DFT results

| crystal | symmetry | measured | theory | remark | ΔH_f [eV atom⁻¹] |
|---|---|---|---|---|---|
| hexagonal AlC₂W₂Zr | P6₃/mmc, #194 | - | PET-OMAD-S (machine-learned potential) | - | -0.40 |
| Be3Hg5S6Se2 | P3m1 | - | r2SCAN+rVV10 | doubtful: it includes the strain energy of another functional's geometry | -0.45 |
| monoclinic Al₃As₃Ga₂NP | Cm, #8 | - | DFT (r2SCAN) | - | -0.52 |
| bismuthinite (Bi₂S₃) | Pnma, #62 | formation enthalpy -149 kJ/mol (D5_8 type, 298 K) | vdW-DF2 | - | -0.48 |
| Hf4TiS6Se4 | P3m1 | - | rVV10 | - | -1.47 |
| cubic AuGa₇ | Fm3̄m, #225 | - | PET-OMat-S (machine-learned potential) | - | 0.00 |
| orthorhombic FO₂Pd | C222₁, #20 | - | DFT (r2SCAN) | - | -0.57 |
| Al7InO12 | Pm | - | DFT (LDA) | doubtful: it includes the strain energy of another functional's geometry | -2.99 |
| tetragonal Ir₂RhV | P4/mmm, #123 | - | hybrid DFT (HSE06) | - | -0.57 |
| orthorhombic Li₃SbSe₂Te₂ | Cmm2, #35 | - | LAK | doubtful: it includes the strain energy of another functional's geometry | -0.68 |
| hexagonal NNi₃ | P6̄m2, #187 | NNi3 (P6322): formation enthalpy 0.85 kJ/mol (298 K) | DFT-PBEsol | - | 0.18 |
| trigonal ordered In₀.₃₇₅Ga₀.₆₂₅Sb | P3m1, #156 | - | PET-OMat-S (machine-learned potential) | - | -0.11 |
| orthorhombic CdSTe₃Zn₃ | Amm2, #38 | - | PET-OMat-S (machine-learned potential) | - | -0.52 |
| AgAlSiSe4 | I-4 | - | MS-B86bl | - | -0.51 |
| HgZn3S3Se | R3m | - | DFT-PBEsol | - | -0.62 |
| monoclinic S₂SbScTe | Cm, #8 | - | r2SCAN+D3(BJ) | - | -1.15 |